Simulation summary

Compound & Space group & Case & Theory & Remark & Result \\
\hline
tetragonal Cu1 Lu1 P2 & P4/nmm & - & PBEsol & - & mean density of states in a window of roughly ±0.2 eV centred on EF 0.228 states/eV per atom \\
monoclinic Ge5 Ni1 Ru4 & C2/m & - & PBEsol & - & mean density of states in a window of roughly ±0.2 eV centred on EF 0.644 states/eV per atom; modulus of rigidity (Hill average) 38.40 GPa; E_VRH 108.8 GPa; Hill-averaged Poisson ratio 0.416; longitudinal sound speed in the polycrystalline material 5.116 km/s; polycrystalline shear wave velocity 1.936 km/s \\
monoclinic Pd2 Pt1 Se6 & C2/m & - & HSE06 & - & mean density of states in a window of roughly ±0.2 eV centred on EF 0.233 states/eV per atom \\
monoclinic Mn6 Sn1 Zn1 & Pm & - & EV93 & - & mean density of states in a window of roughly ±0.2 eV centred on EF 0.894 states/eV per atom; spin polarisation in the vicinity of the Fermi level -6.50 %; highest spin moment of any atom 2.675 μ_B \\
rhombohedral C4 Hf5 O1 & R-3m & - & r2SCAN & - & mean density of states in a window of roughly ±0.2 eV centred on EF 0.263 states/eV per atom \\
MgY3Rh3Zn2 & Amm2 & - & HSE06 & - & mean density of states in a window of roughly ±0.2 eV centred on EF 0.409 states/eV per atom \\
tetragonal Ag1 Bi1 Ca1 & P4/nmm & - & WC & - & mean density of states in a window of roughly ±0.2 eV centred on EF 0.110 states/eV per atom \\
HfZrSeTe5 & Pm & - & LDA & - & mean density of states in a window of roughly ±0.2 eV centred on EF 0.270 states/eV per atom \\
orthorhombic Nb1 Ni1 Si1 & Imma & - & PBEsol & - & mean density of states in a window of roughly ±0.2 eV centred on EF 0.668 states/eV per atom; E − E(Pnma) 64.36 meV/atom \\
cubic Co1 O6 Pb2 V1 & Fm-3m & with the lattice vectors of Pb2CoNbO6 & WC & - & mean density of states in a window of roughly ±0.2 eV centred on EF 0.511 states/eV per atom; spin polarisation in the vicinity of the Fermi level -46.07 %; highest spin moment of any atom 2.614 μ_B \\
MgCd3Se3Te & Pmm2 & on the lattice of MgPb3Se3Te & N12 & doubtful: a control may not isolate what it is meant to, or may not be quite as described & mean density of states in a window of roughly ±0.2 eV centred on EF 0.087 states/eV per atom \\
trigonal Ir1 Ru1 & P-3m1 & (0001) biaxial strain, ε = -2% & SCAN & doubtful: the average over energy may be far from the value at the Fermi level itself, and can even change the other way & mean density of states in a window of roughly ±0.2 eV centred on EF 0.791 states/eV per atom \\